Calculated properties

PBE0-D3(BJ) run on gas-phase reaction Co(EtCp)2 → Co(EtCp) + EtCp (remark: not checked against measurements; a ground state's spin is unsure) finished: reaction enthalpy Δ_rH at T = 298 K = 348.1 kJ/mol, Δ_rS(298 K, 1 bar) = 223 J/(mol K)
r²SCAN-D4//ωB97X-D3(BJ) run on gas-phase oxidative addition Rh(C2H4)(acac) + SiH4 → RhH(C2H4)(SiH3)(acac), acac: acetylacetonate (remark: the same calculation in ωB97M-V missed its lab check on transition metals' reaction enthalpies; the bond is only partly broken in the product) finished: enthalpy change of the reaction at 298 K = -173.1 kJ/mol